DFT results

We ran Meep, on r2SCAN on cubic Co (cobalt metal) (Fm3̄m, cubic) and found that its ER of the wire-grid polarizer (WGP) at 365 nm is 33.1 dB and its wire-grid polarizer transmittance at 365 nm is 69 %.
We ran r2SCAN+rVV10 on ZrCo3B2 (P6/mmm) and found that its calculated energy band gap is 0.00 eV.
When FeNbO4 (C2/m) is calculated with Boltzmann equation in the hybrid HSE06 (remark: without scattering by spins), the lattice thermal conductivity anisotropy ratio κ_max/κ_min at room temperature (BTE, HSE06) is 1.59, the HSE06-BTE phonon thermal conductivity at room temperature, minimised over all directions is 6.77 W/(m K), the direction-averaged lattice thermal conductivity κ_lat at room temperature from the HSE06 phonon BTE is 8.40 W/(m K) and the average lattice thermal conductivity at room temperature for a grain size of 50 nm (HSE06) is 4.5 W/(m K).
We ran r2SCAN+rVV10 on cubic CuSc₂Se₄ (Fd3̄m, cubic) and found that its mean free path above which phonons carry half of the heat at room temperature (Boltzmann transport, r²SCAN) is 69.0 nm and its r2SCAN BTE 4ph share of heat-carrying phonon scattering at room temperature is 9.0 %.
When tetragonal Sr₃Ga₂O₆ (I4/mmm, tetragonal) is calculated with r2SCANh, the enthalpy of formation is -2.66 eV atom⁻¹.
When the (110) surface of tetragonal LiSn₄Se₅ (I4/m, tetragonal) is calculated with r2SCAN+rVV10, the vacuum work function is 4.58 eV.
When cubic CdPo (cadmium polonide) (F4̄3m, cubic) is calculated with r2SCAN+rVV10 (remark: without scattering by electrons), the κ_lat along the a axis at room temperature from the phonon Boltzmann equation in r2SCAN is 2.46 W/(m K), the phonon thermal conductivity along b at room temperature from r²SCAN Boltzmann transport calculations is 2.46 W/(m K), the c-axis phonon thermal conductivity κph at room temperature (Boltzmann transport equation, r²SCAN meta-GGA) is 2.46 W/(m K), the isotope-pure κph at room temperature, averaged over directions (BTE, r2SCAN) is 2.47 W/(m K) and the LTC in the direction of easiest heat flow at room temperature from the phonon Boltzmann equation at the r2SCAN level is 2.46 W/(m K).
When triclinic Sb₂OS₂ (antimony oxysulfide) (P1̄, triclinic) is calculated with Boltzmann equation in r2SCAN+rVV10, the r2SCAN BTE coherent share of κ_lat at room temperature is 11.00 %, the κph anisotropy ratio (max/min, 300 K, r2SCAN-BTE) is 4.77, the smallest principal value of the lattice thermal conductivity tensor at room temperature from r²SCAN with van der Waals interactions is 0.90 W/(m K), the mean relative phonon linewidth at room temperature (dispersion-corrected r2SCAN) is 2.7 % and the average lattice thermal conductivity at room temperature from the Boltzmann transport equation with r2SCAN is 2.12 W/(m K).